Calculated properties

| crystal | symmetry | case | theory | remark | formation enthalpy [eV] |
|---|---|---|---|---|---|
| tetragonal Sr2Pt4NiSi3 | P-4m2 | point defect v_{Si}× (5-fold site), 30-atom host supercell, chemical potentials taken from the elemental phases | r2SCAN meta-GGA | - | 1.8 |
| Sc8P3Te3S | R-3m | neutral P interstitial, 30-atom cell, from the pure elements | HSE06 hybrid DFT | doubtful: it includes the strain energy of another functional's geometry | -3.8 |
| CdS | R3m | neutral S vacancy (site 3 of 4), 32-atom cell, Cd-rich | PET-OMat-S (machine-learned potential) | - | 1.4 |
| monoclinic ZrSnPtS6 | Cm | point defect v_{Zr}×, 36-atom host supercell, chemical potentials taken from the elemental phases | HSE06 hybrid DFT | doubtful: it includes the strain energy of another functional's geometry | 8.3 |
| tetragonal Mg2In9Sn | P4/mmm | point defect v_{In}× (site 4 of 4), 24-atom host supercell, chemical potentials taken from the elemental phases | HSE06 hybrid DFT | doubtful: it includes the strain energy of another functional's geometry | 0.4 |
| trigonal Bi2SbSe3 | P-3m1 | point defect Bi_{i}×, 36-atom host supercell, chemical potentials taken from the elemental phases | DFT-LDA | doubtful: it includes the strain energy of another functional's geometry | 1.1 |
| monoclinic Ge5Si7 | P2 | point defect Li_{i}×, supercell size: 48 atoms, chemical potential limit: Ge-rich | WC | doubtful: it includes the strain energy of another functional's geometry | 0.1 |
| YTaN2O | Pmc21 | neutral O vacancy, 40-atom cell, from the pure elements | r2SCAN meta-GGA | - | 5.6 |
| cubic Zr2MoCu | Fm-3m | point defect H_{i}×, 32-atom host supercell, chemical potentials taken from the elemental phases | DFT (PBEsol) | - | -0.4 |
| tetragonal PdNi5Se8 | I-4m2 | point defect v_{Ni}× (6-fold site), 28-atom host supercell, chemical potentials taken from the elemental phases | OFR2 | doubtful: it includes the strain energy of another functional's geometry | 2.0 |
| monoclinic Ge8SSe2Te5 | Pm | point defect Te_{Se}× (3-fold site), 32-atom host supercell, chemical potentials taken from the elemental phases | PET-OMat-S (machine-learned potential) | - | 0.2 |
| tetragonal Mn2FeGa | P4/mmm | point defect Mn_{Fe}×, 32-atom host supercell, chemical potentials taken from the elemental phases | r2SCAN meta-GGA | doubtful: it relaxed to a cell whose proportions differ from the given one's by over 8% | 0.2 |
| Zr3Ta2Ge3 | P63/mcm | neutral Ta vacancy, 32-atom cell, from the pure elements | HSE06 hybrid DFT | doubtful: it includes the strain energy of another functional's geometry | 2.0 |
| Sr3TaTi2O9 | P-3m1 | neutral Sr vacancy (site 2 of 2), 30-atom cell, from the pure elements | SevenNet-0 (machine-learned potential) | - | 3.2 |
| MnNi3 | I4/mmm | neutral Ni-on-Mn antisite, 32-atom cell, Mn-rich | DFT (PBEsol) | not the ground state | 0.2 |
| trigonal ZrPt2S2Te4 | P3m1 | point defect Zr_{Pt}× (next to 6 Te), 36-atom host supercell, chemical potentials taken from the elemental phases | rev-vdW-DF2 | - | -0.7 |